Simulation summary

According to optB88-vdW, tetragonal Cu2ZnTiS4 (space group I-4, #82) has a Debye temperature from elastic constants of 278.8 K.

At the DFT-HSE06 level, TaVB4 (space group Pmma) shows a Debye temperature from elastic constants of 837.6 K.

At the DFT-PBEsol level, orthorhombic ordered Ni2Si0.5Ge0.5 (space group Pmn21, #31) shows a Debye temperature from elastic constants of 403.4 K.

At the PET-MAD-S 1.6 (machine-learned potential) level, orthorhombic ordered In0.875Al0.125N (space group Amm2, #38) shows a Debye temperature from elastic constants of 412.0 K.

At the optPBE-vdW level, tetragonal RhCu (space group I41/amd, #141) shows a Debye temperature from elastic constants of 355.1 K.

At the DFT-PBEsol level, cubic TiRhCoTl (space group F-43m, #216) shows a Debye temperature from elastic constants of 268.2 K.

At the DFT-r2SCAN level, orthorhombic Ti3VC3 (space group Cmcm, #63) shows a Debye temperature from elastic constants of 775.2 K.

According to DFT-r2SCAN, cubic NbRuCoGa (space group F-43m, #216) (in the NbRuCoAl lattice) has a Debye temperature from elastic constants of 395.8 K.

According to DFT-PBEsol, orthorhombic PdIn (space group Cmcm, #63) has a Debye temperature from elastic constants of 170.1 K.

At the BLYP+D3 level, rhombohedral KClF6 (space group R-3m, #166) shows a Debye temperature from elastic constants of 337.0 K.

According to DFT-PBEsol, tetragonal ordered Mg0.6Hg0.4Se (space group I-4m2, #119) has a Debye temperature from elastic constants of 185.2 K.

According to DFT-r2SCAN, Ta2CrCu (space group P4/mmm) has a Debye temperature from elastic constants of 267.7 K.

At the SOGGA11 level, orthorhombic B2NP (space group Pmn21, #31) shows a Debye temperature from elastic constants of 1271 K.

According to PET-OMat-S (machine-learned potential), monoclinic ordered ZnSe0.5Te0.5 (space group Cm, #8) has a Debye temperature from elastic constants of 230.2 K.

Measurements on CuInTe2 (chalcopyrite, I-42d) find a Debye temperature of 195 K (calorimetric, 0 K value, low-temperature specific heat). At the DFT-PBEsol level, orthorhombic copper indium ditelluride (CuInTe2) (space group Pmn21, #31) shows a Debye temperature from elastic constants of 185.4 K.

At the DFT-r2SCAN level, rhombohedral Rb2SnSe2O8 (space group R-3m, #166) shows a Debye temperature from elastic constants of 283.2 K.

According to DFT-r2SCAN, Ta3Pb (space group I-42m) has a Debye temperature from elastic constants of 214.8 K.

According to DFT-PBEsol, trigonal boron trisulfide (B2S3) (space group P3121, #152) has a Debye temperature from elastic constants of 410.4 K.

According to DFT-PBEsol, KGaS2 (space group I-42d) has a Debye temperature from elastic constants of 222.7 K.

At the DFT-PBEsol level, cubic Mn2OsSi (space group F-43m, #216) shows a Debye temperature from elastic constants of 499.7 K.

At the PET-MAD-S 1.6 (machine-learned potential) level, cubic WRh3 (space group Pm-3m, #221) shows a Debye temperature from elastic constants of 425.5 K.

At the DFT-HSE06 level, orthorhombic MoPtAu (space group Cmmm, #65) shows a Debye temperature from elastic constants of 297.3 K.

At the PET-OMat-S (machine-learned potential) level, orthorhombic In2AlPAs2 (space group Imm2, #44) shows a Debye temperature from elastic constants of 287.0 K.

At the DFT-r2SCAN level, monoclinic Y2Cd3Si2 (space group C2/m, #12) shows a Debye temperature from elastic constants of 301.0 K.